1. tetragonal W₂GeP [P4mm]: RPA@r2SCAN energy of formation -0.1 eV/atom
2. cubic Hf-Cu-Sn compound HfCuSn [F-43m]: LDA energy of formation -0.2 eV/atom
3. tetragonal Ta-Nb-Ru-Ni compound TaNbRu₄Ni₂ [I4/mmm]: HISS volume 13 Å³/atom
4. monoclinic Au₃Tl₂InO₆ (gold thallium indium oxide) [C2/m]: r2SCAN energy of formation -0.7 eV/atom
5. rhombohedral CaMnSiCO₆ [R3]: PET-OMat-S (machine-learned potential) volume 13 Å³/atom
6. tetragonal Ru-Sn compound RuSn₂ [I4/mcm]: revTPSS density of states within about 0.2 eV of the Fermi level 0.637 states/eV per atom
7. LiHg2TlTe2Se2 [C2]: HSE06 mean electron mass 0.08 m_e
8. monoclinic KInSTe [Cc]: sX-LDA calculated smallest direct gap 2.154 eV
9. trigonal Ti₃SSe₃Te₂ [P3m1]: rVV10 volume 24 Å³/atom
10. rhombohedral CdLu₂SiO₆ [R-3]: SevenNet-l3i5 (machine-learned potential) shear modulus (Hill average) 56.01 GPa, Young's modulus (Hill average) 147.3 GPa, elastic constant C11 268.3 GPa, elastic constant C12 136.0 GPa, elastic constant C13 54.93 GPa, elastic constant C33 201.5 GPa
11. YSc2GaN4 [Pmm2], on the lattice of YIn2GaN4: PET-OMAD-S (machine-learned potential) (remark: without LO-TO splitting) top optical phonon 584 cm-1
12. tetragonal W-Mo-Ga compound WMoGa [I4mm]: vdW-DF3-opt2 volume 15 Å³/atom
13. β-W, uniaxially strained by -0.5% along [110]: GFN1-xTB (tight binding) lowest optical phonon at the zone centre (negative if imaginary) 44.55 cm⁻¹
14. LaRu2GeP [I4mm], +1% biaxial strain in the (001) plane: r2SCAN lattice constant a 4.220 Å, lattice constant c 10.17 Å, density 8.159 g/cm³, mean distance to the nearest neighbour 2.542 Å, shortest distance from Ge to its first shell of neighbours 2.461 Å, longest distance from Ge to its first shell of neighbours 2.803 Å
15. SrCo2CuO4 [P4/mmm]: r2SCAN (remark: doubtful: the cell and its end members may not have kept one structure) energy of mixing from SrCu3O4 and SrCo3O4 in the P4/mmm structure 2.437 meV/atom
16. InGaSbAs [Pmc21]: LAK calculated band gap 0.0 eV
17. HInS2 [R3m]: PBEsol static permittivity 12
18. stannite-type Cu₂HgGeS₄, +2.25% shear, axes [001] and [110]: r2SCAN energy relative to the unstrained cell 1.214 meV/atom, shear stress 0.866 GPa
19. rhombohedral ZnSiN₂ [R-3m], uniaxially strained by +1% along [0001]: r2SCAN mean transverse strain -0.132 %
20. tetragonal InB₄PSb₄ [I-4]: PBEsol energy of formation 0.3 eV/atom
21. L12 MnNi₃, uniaxially strained by -1% along [110]: rVV10+SOC net moment 1.2 μB/atom; vs observed: unstrained MnNi3 (Cu3Au type (L1_2), Pm-3m): saturation moment per atom 1.02 μB
22. rhombohedral ScNbC₂ (scandium niobium carbide) [R-3m]: PET-OMat-S (machine-learned potential) (remark: without LO-TO splitting) top optical phonon 673 cm-1
23. tetragonal CaRhNiSi₂ (calcium rhodium nickel silicide) [I-4m2]: AM05 energy of formation -0.8 eV/atom
24. Mg2Y [P6/mmm]: HISS (remark: without LO-TO splitting) top optical phonon 251 cm-1
25. monoclinic Ca₃NF₃ [P2₁/m]: PBEsol+D3 energy of formation -3.1 eV/atom
26. Ba3SiSe5 [I4/mcm]: HSE06 (remark: doubtful: it includes the strain energy of another functional's geometry) energy of formation -1.8 eV/atom
27. AuGaSe2 [P42/m]: PBEsol+D3 volume 27 Å³/atom
28. monoclinic TiNbTa₄C₆ (titanium niobium tantalum carbide) [C2/m]: PBEsol energy of formation -0.8 eV/atom
29. hexagonal Mg-Ti compound MgTi₅ [P-6m2], 15 GPa: PBEsol lowest optical phonon at the zone centre (negative if imaginary) 39.13 cm⁻¹
30. trigonal FrRbAg₂Te₂ (francium rubidium silver telluride) [P-3m1]: r2SCAN energy of formation -0.8 eV/atom
31. tetragonal W₂Mo₂Si₇Ge [I4mm]: r2SCAN+rVV10 density of states within about 0.4 eV of the Fermi level 0.106 states/eV per atom
32. tetragonal Mo-Cu-Al compound MoCu₂Al [P4mm]: HSE03 calculated band gap 0.0 eV